Calculated properties

formula  symmetry  case  method  remark  result  measured
zinc blende aluminium phosphide  F-43m, no. 216  -1.6% biaxial strain in the (001) plane  GW (G₀W₀@PBE)  -  calculated VBM–CBM gap 2.2 eV  unstrained AlP (zincblende, F-43m): band gap 2.45 eV (298 K, indirect)
praseodymium sesquioxide  P-3m1, no. 164  -1% uniaxial strain along [0001]  GGA-PBEsol  -  mean transverse strain ε_trans 0.252 %  -
NbGaP  P-62m  -  MACE-MPA-0 (machine-learned potential)  -  min. optical phonon freq. at Γ (imag. as negative) 91.35 1/cm  -
CoFeMnNi  P2/m, no. 10  -  GGA-PBE  -  density of electronic states g(E) within roughly 0.2 eV on either side of the Fermi level 1.540 states/eV per atom; Fermi velocity averaged over the Fermi surface 2.150 10⁵ m/s; spin polarisation in the vicinity of the Fermi level 9.12 %; maximum local spin moment 2.092 Bohr magnetons  -
GaIn2Sb3  Imm2, no. 44  -  SevenNet-0 (machine-learned potential)  -  min. optical phonon freq. at Γ (imag. as negative) 45.76 1/cm  -
KO2Sc  R-3m, no. 166  -3% uniaxial strain along [1-100]  PET-MAD-S 1.6 (machine-learned potential)  without LO-TO splitting  maximum zone-center phonon frequency (no LO-TO splitting) 529 1/cm  -
InBNSb  R3m  -  PET-MAD-S 1.6 (machine-learned potential)  without LO-TO splitting  maximum zone-center phonon frequency (no LO-TO splitting) 916 1/cm  -
C3Si  Imm2, no. 44  +3% uniaxial strain along [100], other dimensions held  GFN1-xTB (tight binding)  -  electron effective mass m* 0.73 m₀  -
TiHfCN  P4/mmm  +0.75% biaxial strain in the (001) plane  GGA-PBE  -  V/N 11 Å^3/atom  -
MoSe4Sn  -  two-dimensional crystal, +1.6% uniaxial strain in its plane, at right angles to a shortest lattice vector  GGA-PBE  doubtful  strain energy Es 1.309 meV atom⁻¹  -
HfO4Sn  Cmmm, no. 65  -  SCAN  -  V/N 12 Å^3/atom  -
HfIr2NiSi4  Pm, no. 6  -0.8% biaxial strain in the (010) plane  MS2  -  calculated VBM–CBM gap 0.0 eV  -
niobium disulphide  -  two-dimensional crystal  WC  -  WF 6.1 eV  -
NaLi2Bi3S6  C2/m  +3% biaxial strain in the (010) plane  HSE06  -  calculated lowest direct bandgap 2.170 eV  -
LiTaO3  C2/c  -  PBE0@PBE  -  calculated VBM–CBM gap 6.8 eV  LiTaO3 (R3c): band gap 4.7 eV
Cd5SeTe4  I-4, no. 82  -  GLLB-SC  -  harmonic average of the effective mass of holes over crystal directions 0.206 m₀  -